| crystal | space group | theory | result |
|---|---|---|---|
| Li₂SrCu₂As₂ | R3̄m, #166 | r²SCAN | mean Bader basin volume (Li) 3.5 Å³; mean Bader basin volume (Sr) 19.0 Å³; mean Bader basin volume (Cu) 18.4 Å³; mean Bader basin volume (As) 30.8 Å³ |
| Ag2ZnF8 | P4/mcc | r²SCAN | mean Bader basin volume (Zn) 8.4 Å³; mean Bader basin volume (Ag) 14.0 Å³; mean Bader basin volume (F) 13.2 Å³ |